Task: estimate the PBEsol+DMFT result for tetragonal CaCoMnGe2 (No. 119) (+1.5% isotropic strain within the (001) plane).
Answer: largest lasting magnetic moment of any d shell in the paramagnetic regime 2.257 μ_B and highest instantaneous on-site magnetic moment of the d electrons 2.798 μ_B

Task: estimate the PBEsol+DMFT result for tetragonal CaTi2Ir2 (No. 139).
Answer: largest lasting magnetic moment of any d shell in the paramagnetic regime 0.123 μ_B, highest instantaneous on-site magnetic moment of the d electrons 1.590 μ_B and quasiparticle mass renormalisation 1.117

Q: What does PBEsol+DMFT give for tetragonal ZrTiGe (No. 139)?
A: The largest lasting magnetic moment of any d shell in the paramagnetic regime is 0.338 μ_B, the highest instantaneous on-site magnetic moment of the d electrons is 1.665 μ_B and the quasiparticle mass renormalisation is 1.254.

Q: What does PBEsol+DMFT give for orthorhombic LuNbO4 (No. 63)?
A: The largest lasting magnetic moment of any d shell in the paramagnetic regime is 0.027 μ_B and the highest instantaneous on-site magnetic moment of the d electrons is 1.400 μ_B.

Task: estimate the PBEsol+DMFT result for trigonal HfTi2SiC4 (No. 156) (+0.8% isotropic strain within the (0001) plane).
Answer: largest lasting magnetic moment of any d shell in the paramagnetic regime 0.076 μ_B and highest instantaneous on-site magnetic moment of the d electrons 1.477 μ_B

Task: estimate the PBEsol+DMFT result for cubic La3CoSb (No. 221).
Answer: largest lasting magnetic moment of any d shell in the paramagnetic regime 0.038 μ_B, highest instantaneous on-site magnetic moment of the d electrons 1.375 μ_B and quasiparticle mass renormalisation 1.032

Q: What does PBEsol+DMFT give for hexagonal BaNi (No. 194)?
A: The largest lasting magnetic moment of any d shell in the paramagnetic regime is 0.123 μ_B, the highest instantaneous on-site magnetic moment of the d electrons is 0.900 μ_B and the quasiparticle mass renormalisation is 1.403.

Q: What does PBEsol+DMFT give for monoclinic FeNi5 (No. 10)?
A: The largest lasting magnetic moment of any d shell in the paramagnetic regime is 2.526 μ_B and the highest instantaneous on-site magnetic moment of the d electrons is 2.750 μ_B.

Q: What does PBEsol+DMFT give for Ba2CaRuO6 (I4/m) (remark: not the ground state)?
A: The largest lasting magnetic moment of any d shell in the paramagnetic regime is 1.390 μ_B, the highest instantaneous on-site magnetic moment of the d electrons is 2.078 μ_B and the quasiparticle mass renormalisation is 2.170.

Q: What does PBEsol+DMFT give for Hf3Co (P4/mmm)?
A: The largest lasting magnetic moment of any d shell in the paramagnetic regime is 0.415 μ_B, the highest instantaneous on-site magnetic moment of the d electrons is 1.475 μ_B and the quasiparticle mass renormalisation is 1.278.

Q: What does PBEsol+DMFT give for orthorhombic ordered MoSn1.5Ge0.5 (No. 42)?
A: The largest lasting magnetic moment of any d shell in the paramagnetic regime is 0.134 μ_B, the highest instantaneous on-site magnetic moment of the d electrons is 1.740 μ_B and the quasiparticle mass renormalisation is 1.106.

Task: estimate the PBEsol+DMFT result for triclinic MnPSe4 (No. 2).
Answer: largest lasting magnetic moment of any d shell in the paramagnetic regime 2.557 μ_B and highest instantaneous on-site magnetic moment of the d electrons 2.926 μ_B